DFT results

Within r2SCAN, a random solid solution of Ti0.25Hf0.75Si2 (space group Cmcm) is found to have an enthalpy of formation of -0.55 eV per atom.
orthorhombic barium thiosilicate (Ba2SiS4) (space group Pnma) was studied in r2SCAN+rVV10, where its enthalpy of formation equals -1.92 eV per atom.